{"compound": "MgSc2Hf", "space_group": "P4/mmm", "system": "(110)-oriented surface, 11.3 Å thick", "method": "WC", "remark": "doubtful: it includes the strain energy of another functional's geometry", "surface energy γ [J/m²]": 1.43}
{"compound": "Co5GaAl4", "space_group": "P4/mmm", "system": "(110) surface, 4.0 Å film", "method": "DFT-PBEsol", "surface energy γ [J/m²]": 2.39}
{"compound": "Cs2PbCl6", "space_group": "P-3m1", "system": "(10-10)-oriented surface, 18.9 Å thick", "method": "DFT-r2SCAN", "surface energy γ [J/m²]": 0.13}
{"compound": "Ni5Al3", "space_group": "Pbam", "system": "(100)-oriented surface, 12.4 Å thick", "method": "MACE-MPA-0 (machine-learned potential)", "surface energy γ [J/m²]": 2.26}
{"compound": "MgSnFeF6", "space_group": "C2", "system": "(100)-oriented surface, 7.9 Å thick", "method": "HSE12s", "remark": "doubtful: it includes the strain energy of another functional's geometry", "surface energy γ [J/m²]": 0.35}
{"compound": "Sr3Al2Ge2", "space_group": "Immm", "system": "(010)-oriented surface, 7.2 Å thick", "method": "DFT-PBEsol", "surface energy γ [J/m²]": 0.90}
{"compound": "InGaAs2", "space_group": "Pmc21", "system": "(010)-oriented surface, 14.4 Å thick", "method": "MACE-MPA-0 (machine-learned potential)", "surface energy γ [J/m²]": 0.47}
{"compound": "Mg2Y3Sc", "space_group": "P4/mmm", "system": "(101)-oriented surface, 7.0 Å thick", "method": "MACE-MPA-0 (machine-learned potential)", "remark": "doubtful: the cells may differ in a second way, such as a distortion that only some of them made, so their differences needn't come from the stated change", "surface energy γ [J/m²]": 0.90}
{"compound": "RhIn4", "space_group": "P4/mmm", "system": "(001) surface, 17.9 Å film", "method": "WC", "remark": "doubtful: it includes the strain energy of another functional's geometry", "surface energy γ [J/m²]": 0.64}
{"compound": "Rb2Cd2SSe2", "space_group": "C2/m", "system": "(110)-oriented surface, 8.1 Å thick", "method": "PET-OMAD-S+D3(BJ) (machine-learned potential)", "surface energy γ [J/m²]": 0.50}
{"compound": "Ca3LaGe2", "space_group": "Pmc21", "system": "(110)-oriented surface, 12.7 Å thick", "method": "DFT-PBEsol", "surface energy γ [J/m²]": 0.95}
{"compound": "Mg5Zn4", "space_group": "I4/mmm", "system": "(100)-oriented surface, 8.7 Å thick", "method": "PET-MAD-S 1.6 (machine-learned potential)", "surface energy γ [J/m²]": 0.78}